{"formula": "α-cristobalite SiO2(101) with 4.9 single silanols per nm²", "case": "etch step (*O)SiF3 + HF(g) + MeOH(g) → *OH + CH3OH(g) + SiF4(g) (HF breaking the last Si-O back bond, with MeOH as the proton's relay; once the site has reacted with 2 HF), 1.63 nm² cell", "xc": "transition-state theory on RPBE//r²SCAN+rVV10", "remark": "r2SCAN+rVV10 missed its lab check on barriers; the saddle may be that of another motion; this method's largest rise lies between other states", "log₁₀ of the surface reaction rate constant k (s⁻¹) from the adsorbed state at 25 °C": -4.8, "log₁₀ of the surface reaction rate constant k (s⁻¹) from the adsorbed state at 250 °C": 2.2}